DFT results

With r²SCAN, we obtain for NaK3S2 (space group No. 115) a formation energy of -1.23 eV/atom. Calculations on ZnCsSb (space group No. 129) with r²SCAN yield a formation energy of -0.45 eV/atom. Calculations on Ti2In2O5 (space group No. 12) with HSE06 yield a formation energy of -2.29 eV/atom. With r²SCAN, we obtain for Ga2LaGe2 (space group No. 139) (spin polarisation off) a formation energy of -0.36 eV/atom. Calculations on TcCeSi2 (space group No. 2) with PBE yield a formation energy of -0.67 eV/atom. Calculations on ZnCo2Mn (space group No. 225) with r²SCAN yield a formation energy of 0.01 eV/atom. With r2SCANh, we obtain for Hg2RbF6 (space group No. 83) a formation energy of -1.77 eV/atom. With r²SCAN, we obtain for Rh2Se3 (space group No. 60) a formation energy of -0.51 eV/atom. Calculations on CuYSe2 (space group No. 10) with HSE06 yield a formation energy of -1.46 eV/atom. Calculations on TiLa2O5 (space group No. 11) with r²SCAN yield a formation energy of -3.64 eV/atom. Calculations on Fe5Ti3Si2 (space group No. 127) with r²SCAN yield a formation energy of -0.26 eV/atom. With r2SCAN+rVV10, we obtain for YbBa2Cl6 (space group No. 164) a formation energy of -2.87 eV/atom. With r²SCAN, we obtain for InCo3Y2 (space group No. 194) (spin polarisation off) a formation energy of -0.01 eV/atom. Calculations on MgLa3 (space group No. 123) with PBE yield a formation energy of -0.05 eV/atom. With r²SCAN, we obtain for Ho2Hg (space group Pnma) a formation energy of -0.48 eV/atom. Calculations on MoYBa2O6 (space group No. 139) with r2SCAN+U yield a formation energy of -3.09 eV/atom. Calculations on A15 V3Sb with PBEsol yield a formation energy of -0.26 eV/atom. With PBE, we obtain for Ca5Ge3H (space group I4/mcm) a formation energy of -0.64 eV/atom. Calculations on Bi2TeS2 (space group No. 71) with r2SCAN+D4 yield a formation energy of -0.29 eV/atom. With r2SCAN+rVV10, we obtain for HfRb4SiS6 (space group No. 8) (spin polarisation off) a formation energy of -1.48 eV/atom. With r²SCAN, we obtain for Pt3Nb5B (space group No. 193) a formation energy of -0.64 eV/atom. Calculations on Ag3CsTe2 (space group No. 2) (spin polarisation off) with r2SCAN+rVV10 yield a formation energy of -0.48 eV/atom. With r2SCAN+rVV10, we obtain for Zn4ThSrGe4 (space group No. 123) a formation energy of -0.40 eV/atom. Calculations on Be12C3N4 (space group No. 146) with PBE yield a formation energy of -0.57 eV/atom.